Task: estimate the DFT (r2SCAN) result for Y₂Ni₅Si₃ in Ibam, #72.
Answer: total magnetic moment per atom 0.00 μ_B/atom

Q: What does r2SCAN+U+rVV10 give for Cs2NaMnI6 in P-3m1?
A: The total magnetic moment per atom is 0.40 μ_B/atom.

Q: What does DFT (r2SCAN) give for V₅Ga in Cmmm, #65?
A: The total magnetic moment per atom is 0.00 μ_B/atom.

Q: What does r2SCAN+rVV10 give for Tl₃Pu₃TiS₈ in R3̄m, #166?
A: The total magnetic moment per atom is 0.00 μ_B/atom.

Q: What does DFT (r2SCAN) give for MnIr₂Ga₈ in C2/m, #12?
A: The total magnetic moment per atom is 0.00 μ_B/atom.

Q: What does r2SCAN+rVV10 give for NpSnCl₅ in P2₁/m, #11?
A: The total magnetic moment per atom is 0.00 μ_B/atom.

Q: What does DFT (r2SCAN) give for Li₃MnPtO₆ in C2, #5?
A: The total magnetic moment per atom is 0.18 μ_B/atom.

Q: What does r2SCAN+U give for Cu3Sc2(SeO3)6 in P21/c?
A: The total magnetic moment per atom is 0.00 μ_B/atom.

Task: estimate the r2SCAN+U result for natalyite (NaVSi₂O₆).
Answer: total magnetic moment per atom 0.00 μ_B/atom

Task: estimate the DFT (r2SCAN) result for ordered Ba₀.₈₁₂₅Ca₀.₁₈₇₅ in Amm2, #38.
Answer: total magnetic moment per atom 0.04 μ_B/atom

Q: What does r2SCAN+U+rVV10 give for Cs₂LiMoBr₆ in Fm3̄m, #225?
A: The total magnetic moment per atom is 0.00 μ_B/atom.

Q: What does DFT (r2SCAN) give for 10M martensite Ni₂MnGa in C2/m, #12?
A: The total magnetic moment per atom is 1.15 μ_B/atom.
Experiment gives Ni2MnGa (Fm-3m) a saturation moment per atom of 1.05 μB.